According to r²SCAN, orthorhombic GeMgNi (space group Pnma) has a highest lattice vibrational frequency of 305 1/cm, a centroid of the phonon DOS of 187 1/cm, an equivalent Debye temperature for the first phonon frequency moment of 358 K, a maximum phonon gap of 0 1/cm, a vibrational energy at 0 K of 34.7 meV/atom and a specific heat c$_v$ at 298 K of 0.446 J/(g K). At the r²SCAN+rVV10 level, orthorhombic GeSbSe (space group Pnna) shows a highest lattice vibrational frequency of 304 1/cm, a centroid of the phonon DOS of 145 1/cm, an equivalent Debye temperature for the first phonon frequency moment of 278 K, a maximum phonon gap of 28 1/cm, a vibrational energy at 0 K of 27.0 meV/atom and a specific heat c$_v$ at 298 K of 0.260 J/(g K).